First-principles data

- a (001) superlattice of rock-salt MgO and ZnO, 2 and 1 cation planes in turn, stress-free: PBEsol (remark: not checked against measurements) formation energy from 0.667 MgO (rock salt) + 0.333 ZnO (wurtzite) 63.7 meV per formula unit